Calculated properties

YPd2Sb (Fm-3m) was studied in r2SCAN, where its interband ε2 (3 eV) equals 6.7 and its interband ε2 (5 eV) equals 11.

Within r2SCAN, hafnium monoboride (Cmcm) is found to have an elastic constant (C44) of 181 GPa, an elastic constant (C55) of 212 GPa and an elastic constant (C66) of 187 GPa.

MoRu5Ga4 (P4/mmm) was studied in r2SCAN, where its nearest neighbours (Ru–Ga) equals 2.56 Å and its nearest neighbours (Mo–Ru) equals 2.65 Å.

CdMnCr4S8 (F-43m) was studied in r2SCAN, where its mean Bader charge (Cd) equals 0.94 e, its mean Bader charge (Mn) equals 1.24 e, its mean Bader charge (Cr) equals 1.43 e and its mean Bader charge (S) equals -0.99 e.

NaSrAlH6 (F-43m) was studied in r2SCAN, where its distance to the next valence band equals 2.21 eV.

Within r2SCAN, Ba2SrGa2O6 (I4/mmm) is found to have an electrons per atom (filled shells, Ba 5p) of 5.9, a band centre from the valence band top (filled shells, Ba 5p) of -10.92 eV, an electrons per atom (filled shells, Ga 4s) of 0.6, a band centre from the valence band top (filled shells, Ga 4s) of -5.94 eV, an electrons per atom (filled shells, Ga 4p) of 0.8 and a band centre from the valence band top (filled shells, Ga 4p) of -3.49 eV.

Within r2SCAN+rVV10, SrPd4Bi12 (Im-3) is found to have a volume of 28.5 Å³/atom.

Ca3Mn2O6 (I4/mmm) was studied in r2SCAN+U, where its formation energy equals -2.71 eV/atom.